DFT results

crystal, space group, case, method, remark, surface energy γ [J/m^2]
MoB4, Immm, "(110) surface, 7.6 Å film", DFT (PBEsol), -, 2.30
SrTaNO2, Pmc21, "(010)-oriented surface, 11.5-Å-thick slab", DFT (PBE), doubtful: it includes the strain energy of another functional's geometry, 1.76
PtNiSi2, Pmc21, "(010)-oriented surface, 17.3-Å-thick slab", PET-OMat-S (machine-learned potential), -, 1.83
CoCu2, I4/mmm, "(110)-oriented surface, 8.7-Å-thick slab", MEAM (force field), -, 1.57
TiCuSb, P63/mmc, "(10-10)-oriented surface, 7.8-Å-thick slab", DFT (PBE), -, 0.72
Y2Ni2BiSb, R3m, "(11-20) surface, 6.7 Å film", MACE-MPA-0 (machine-learned potential), -, 1.10
LaRu2P2, I4/mmm, "(101)-oriented surface, 3.8-Å-thick slab", DFT (PBEsol), -, 1.80
Na4ZnCdS4, I222, "(001)-oriented surface, 10.9-Å-thick slab", PET-MAD-S 1.6+D3(BJ) (machine-learned potential), -, 0.46
Y3Si2I, P-3m1, "(11-20)-oriented surface, 4.1-Å-thick slab", DFT (PBE), doubtful: it includes the strain energy of another functional's geometry, 1.03
Ga2Al2N3P, P3m1, "(11-20)-oriented surface, 6.6-Å-thick slab", MACE-MPA-0 (machine-learned potential), -, 0.98
CaCuAlSb2, P3m1, "(11-20)-oriented surface, 8.8-Å-thick slab", DFT (PBE), doubtful: it includes the strain energy of another functional's geometry, 0.47
PbSiGe2, P3m1, "(11-20)-oriented surface, 4.2-Å-thick slab", r2SCAN meta-GGA, doubtful: it includes the strain energy of another functional's geometry, 0.66